First-principles data

* w-ZnO with 4.17% Ge and 4.17% compensating vacancies on the cation sublattice, stress-free, Zn44Ge2O48 SQS supercell, one configuration: DFT-PBEsol (remark: not checked against measurements; the gap is narrow, which makes responses unsure) kt² 7.1 %
* Mg-Ti co-doped wurtzite AlN with 8.33% Mg and 8.33% Ti on the cation sites, (0001) layer biaxially strained by +3%, one Al40Mg4Ti4N48 quasirandom cell, no configurational averaging: DFT-PBEsol (remark: the same calculation in r2SCAN+rVV10 missed its lab check) kt² 26.9 %
* Ga-doped wurtzite Al0.67Sc0.33N with Ga on 8.33% of cation sites, (0001) layer biaxially strained by -1%, one Al28Sc16Ga4N48 quasirandom cell, no configurational averaging: DFT-PBEsol (remark: the same calculation in r2SCAN+rVV10 missed its lab check) kt² 15.8 %
* wurtzite GaN with La on 16.7% of the cation sites, (0001) film at -1% biaxial strain, one quasi-random Ga40La8N48 cell: DFT (LDA) (remark: not checked against measurements) kt² 2.0 %
* wurtzite GaN with Ca on 25% of the cation sites and Zr on 25% of the cation sites, stress-free, one quasi-random Ga24Ca12Zr12N48 cell: DFT-PBEsol (remark: not checked against measurements) kt² 19.9 %
* Li-Al co-doped wurtzite ZnO with 4.17% Li and 4.17% Al on the cation sites, stress-free, Zn44Li2Al2O48 SQS supercell, one configuration: DFT-HSE06 (remark: not checked against measurements) kt² 7.2 %
* Ca-Hf co-doped wurtzite GaN with 16.7% Ca and 16.7% Hf on the cation sites, stress-free, Ga32Ca8Hf8N48 SQS supercell, one configuration: DFT (LDA) (remark: not checked against measurements) kt² 7.8 %
* Lu-doped wurtzite AlN with Lu on 8.33% of cation sites, (0001) layer biaxially strained by +3%, one Al44Lu4N48 quasirandom cell, no configurational averaging: DFT-r2SCAN (remark: the same calculation in r2SCAN+rVV10 missed its lab check) kt² 18.1 %
* Mg-Ta co-doped wurtzite AlN with 25% Mg and 12.5% Ta on the cation sites, (0001) layer biaxially strained by +3%, one Al30Mg12Ta6N48 quasirandom cell, no configurational averaging: DFT (LDA) (remark: the same calculation in r2SCAN+rVV10 missed its lab check; functionals disagree widely) kt² 58.1 %
* wurtzite AlN with Ca on 6.25% of the cation sites and compensating vacancies on 2.08% of the N sites, stress-free, Al45Ca3N47 SQS supercell, one configuration: DFT-r2SCAN (remark: the same calculation in r2SCAN+rVV10 missed its lab check) kt² 14.7 %
* Li-Nb co-doped wurtzite GaN with 4.17% Li and 4.17% Nb on the cation sites, stress-free, Ga44Li2Nb2N48 SQS supercell, one configuration: DFT-HSE06 (remark: not checked against measurements) kt² 1.9 %
* w-ZnO with 4.17% Sc and 2.08% compensating vacancies on the cation sublattice, stress-free, Zn45Sc2O48 SQS supercell, one configuration: DFT-HSE06 (remark: not checked against measurements; functionals disagree widely) kt² 14.1 %
* wurtzite GaN with As on 2.08% of the anion sites, stress-free, Ga48N47As cell: DFT-r2SCAN (remark: not checked against measurements) kt² 1.2 %
* Gd-doped wurtzite GaN with Gd on 8.33% of cation sites, (0001) layer biaxially strained by -2%, one Ga44Gd4N48 quasirandom cell, no configurational averaging: DFT (LDA) (remark: not checked against measurements) kt² 1.4 %
* wurtzite Al0.75Sc0.25N with Ga on 8.33% of the cation sites, (0001) film at -3% biaxial strain, one quasi-random Al32Sc12Ga4N48 cell: DFT-r2SCAN (remark: the same calculation in r2SCAN+rVV10 missed its lab check) kt² 4.5 %
* hexagonal wurtzite GaN containing scandium on 25% of cation sites, arranged as whole columns along [0001], σ = 0, Ga36Sc12N48 supercell: DFT-HSE06 (remark: not checked against measurements) kt² 5.7 %